Computed values

[r²SCAN+U] MnVO4 (space group Imma): mean free path at which the normalized cumulative κph reaches 0.5 at 300 K in r²SCAN+U BTE calculations = 28.8 nm, four-phonon contribution to the total scattering rate of heat-carrying phonons at 300 K (BTE, r2SCAN+U) = 11.1 %
[a learned potential, quasi-harmonic to first order, on a structure that the potential relaxed and DFT didn't] Al2Si2O7 (space group C2/c): MLIP-predicted CLTE at T = 300 K, averaged over the three axes = 2.0 ×10⁻⁶ K⁻¹, average coefficient of linear thermal expansion between 300 and 1000 K from a machine-learned interatomic potential = 3.5 ×10⁻⁶ K⁻¹, mean Grüneisen constant at 300 K using a machine-learned force field = 0.35, thermal pressure coefficient at 300 K from a machine-learning potential = 0.82 MPa/K
[r²SCAN] MnP-type iridium monosilicide: D_calc = 12.95 g/cm3, decomposition energy (negative if stable) = -28 meV/atom, E_coh per atom = 6.61 eV/atom, DOS at EF = 0.35 per eV per atom; vs experiment: density = 13.1 g/cm³
[a photodiode's simulation (drift-diffusion, with HSE06's gap and carriers and r²SCAN+rVV10's spectrum)] CdSbS2Br (space group C2/m) (remark: for evenly absorbed light, since the calculation absorbs none): PD bandwidth = 2.59 GHz, photodiode saturation current density = 3255.8 A/cm²
[r²SCAN+rVV10] Cd(C6H6PO2)Cl·H2O (space group C2/c), (100) surface: surface formation energy = 0.2 J m⁻²
[r²SCAN] LiMg3Pb2(210) surface (space group Pn-3m): surface formation energy = 0.6 J m⁻²
[HSE] calcium monotelluride (space group F-43m), temperature: 300: HSE06 lattice thermal conductivity κ_lat in the c direction at 300 K from the phonon Boltzmann equation = 4.40 W/(m·K)
[r²SCAN+rVV10] Na3BiMg2O6 (space group C2/m), (131) surface: surface formation energy = 1.0 J m⁻²